Computed values

β-silicon nitride [P63/m], N monovacancy complexed with a substitutional Hf impurity at the Si site, charge -1, on the N site with 3 Si at 1.73 Å, atom: N with 2 Si at 1.68 to 1.69 Å and 1 Hf at 2.05 Å, 2.1 Å from the defect | DFT-r2SCAN (remark: the vacancy's electrons may be shared out unevenly) | Bader charge of N (ground state) -2.15 e | change in the Bader charge of N (from the perfect crystal) 0.16 e
surface-hydroxylated bixbyite-structured In2O3(111) bearing 3.4 bridge-bonded OH per nm², N atom (in C4H13N2Si; bonded to 2 C and Si) of the adsorbed product of the step O-H* + SiH(NMe2)3 → O-SiH(NMe2)2* + HNMe2, adsorbed at a surface density of 0.56 × 10¹⁴ per cm² | r2SCAN on r2SCAN+rVV10 geometries (remark: the product may have lower forms) | Bader charge of N (ground state) -1.58 e | Bader charge of N (with the core hole, counting its charge) -1.34 e | adsorbate's gain of Bader electrons with the core hole (which overstates the charge transfer) 0.14
bare Pd(111), N atom (in NH2; bonded to 2 H, and to 2 Pd of the surface; one of 2 alike) of the adsorbed product of the step N2H4 → NH2* + NH2* (N2H4 dissociates at its N-N bond), coverage 0.95 per nm² | r2SCAN on r2SCAN+rVV10 geometries (remark: the product may have lower forms) | Bader charge of N (ground state) -1.07 e | Bader charge of N (with the core hole, counting its charge) -1.18 e | adsorbate's gain of Bader electrons with the core hole (which overstates the charge transfer) 0.70
h-boron nitride [P63/mmc], substitutional Be impurity at the B site, at the measured lattice, charge -1, atom: N with 2 B at 1.40 Å and 1 Be at 1.55 Å, 1.5 Å from the defect | DFT-r2SCAN | Bader charge of N (ground state) -2.25 e | change in the Bader charge of N (from the perfect crystal) -0.03 e